formula  system  functional  enthalpy relative to the P63mc phase (form 1) [meV atom⁻¹]
3C-carborundum  P = 12 GPa  DFT (PBEsol)  1.56